Computed values

r2SCAN+rVV10 predicts that TaCl5 adsorbed on bare Ta(110) (coverage 0.81 per nm², intact) (remark: at best metastable, as a reacted form is lower in r2SCAN+rVV10) has a shortest bond from adsorbate Ta to surface Ta of 2.68 Å, a shortest bond from adsorbate Cl to surface Ta of 2.61 Å and a largest change in Ta-Cl bond length on adsorption of 0.291 Å.